{"compound": "AgIn2", "space_group": "Cmmm", "method": "r2SCAN", "lightness in the CIE L*a*b* color space": 93, "color coordinate a*": 0.00, "color parameter b*": 0.00, "chroma (C*_ab)": 1}
{"compound": "Sr2SnBi4", "space_group": "P-4m2", "method": "r2SCAN+rVV10", "lightness in the CIE L*a*b* color space": 70, "color coordinate a*": 7, "color parameter b*": -12, "chroma (C*_ab)": 14}
{"compound": "Y₂ScPt₄Ga₃", "space_group": "No. 115", "method": "r2SCAN", "lightness in the CIE L*a*b* color space": 75, "color coordinate a*": -2, "color parameter b*": 5, "chroma (C*_ab)": 5}
{"compound": "AgInSn", "space_group": "P1", "method": "r2SCAN", "lightness in the CIE L*a*b* color space": 90, "color coordinate a*": -1, "color parameter b*": 0.00, "chroma (C*_ab)": 1}
{"compound": "Sr₂Pt₄P₃", "space_group": "No. 119", "method": "r2SCAN", "lightness in the CIE L*a*b* color space": 71, "color coordinate a*": 2, "color parameter b*": 6, "chroma (C*_ab)": 7}
{"compound": "SrLaNi₂", "space_group": "No. 38", "method": "r2SCAN", "lightness in the CIE L*a*b* color space": 77, "color coordinate a*": 0.00, "color parameter b*": -1, "chroma (C*_ab)": 1}
{"compound": "half-Heusler ZrNiBi", "method": "r2SCAN", "lightness in the CIE L*a*b* color space": 74, "color coordinate a*": -4, "color parameter b*": -1, "chroma (C*_ab)": 4}
{"compound": "Ca₂Mg₃Zn₄", "space_group": "No. 12", "method": "r2SCAN", "lightness in the CIE L*a*b* color space": 89, "color coordinate a*": 0.00, "color parameter b*": 5, "chroma (C*_ab)": 5}
{"compound": "YTi₄Ru₅", "space_group": "No. 123", "method": "r2SCAN", "lightness in the CIE L*a*b* color space": 81, "color coordinate a*": 1, "color parameter b*": -2, "chroma (C*_ab)": 2}
{"compound": "cubic Nb₃Sn", "method": "r2SCAN", "lightness in the CIE L*a*b* color space": 79, "color coordinate a*": 3, "color parameter b*": 1, "chroma (C*_ab)": 3}
{"compound": "InGa₅", "space_group": "No. 65", "method": "r2SCAN", "lightness in the CIE L*a*b* color space": 97, "color coordinate a*": 0.00, "color parameter b*": 0.00, "chroma (C*_ab)": 0.00}
{"compound": "Nb₅N₆", "space_group": "No. 193", "method": "r2SCAN", "lightness in the CIE L*a*b* color space": 75, "color coordinate a*": -1, "color parameter b*": 3, "chroma (C*_ab)": 3}
{"compound": "Ag₂AuSn₄", "space_group": "No. 12", "method": "r2SCAN", "lightness in the CIE L*a*b* color space": 89, "color coordinate a*": 0.00, "color parameter b*": 1, "chroma (C*_ab)": 1}
{"compound": "MnNi4Pt4", "space_group": "I4/mmm", "method": "r2SCAN", "lightness in the CIE L*a*b* color space": 83, "color coordinate a*": 2, "color parameter b*": 2, "chroma (C*_ab)": 2}
{"compound": "Y₂CuAl", "space_group": "No. 38", "method": "r2SCAN", "lightness in the CIE L*a*b* color space": 79, "color coordinate a*": -1, "color parameter b*": 20, "chroma (C*_ab)": 20}
{"compound": "ScHfZnIn", "space_group": "No. 99", "method": "r2SCAN", "lightness in the CIE L*a*b* color space": 76, "color coordinate a*": 0.00, "color parameter b*": 2, "chroma (C*_ab)": 2}
{"compound": "RhCu", "space_group": "P4/nmm", "method": "r2SCAN", "lightness in the CIE L*a*b* color space": 87, "color coordinate a*": 0.00, "color parameter b*": 2, "chroma (C*_ab)": 2}
{"compound": "La₂SnP", "space_group": "No. 63", "method": "r2SCAN+rVV10", "lightness in the CIE L*a*b* color space": 68, "color coordinate a*": -2, "color parameter b*": 2, "chroma (C*_ab)": 3}
{"compound": "SrIrSb₂", "space_group": "No. 71", "method": "r2SCAN+rVV10", "lightness in the CIE L*a*b* color space": 71, "color coordinate a*": 0.00, "color parameter b*": 0.00, "chroma (C*_ab)": 1}
{"compound": "Sn₂SbTe", "space_group": "No. 166", "method": "r2SCAN+rVV10", "lightness in the CIE L*a*b* color space": 88, "color coordinate a*": 0.00, "color parameter b*": -4, "chroma (C*_ab)": 4}
{"compound": "Ca₂Pt₄SnSi₃", "space_group": "No. 115", "method": "r2SCAN", "lightness in the CIE L*a*b* color space": 83, "color coordinate a*": -1, "color parameter b*": 12, "chroma (C*_ab)": 12}
{"compound": "Sr₂Ni₂Ag", "space_group": "No. 71", "method": "r2SCAN", "lightness in the CIE L*a*b* color space": 76, "color coordinate a*": 2, "color parameter b*": -1, "chroma (C*_ab)": 2}
{"compound": "SrLaAu", "space_group": "No. 63", "method": "r2SCAN", "lightness in the CIE L*a*b* color space": 84, "color coordinate a*": -2, "color parameter b*": 10, "chroma (C*_ab)": 11}
{"compound": "ZrCu6Si2", "space_group": "P4/mmm", "method": "r2SCAN", "lightness in the CIE L*a*b* color space": 75, "color coordinate a*": 3, "color parameter b*": -3, "chroma (C*_ab)": 4}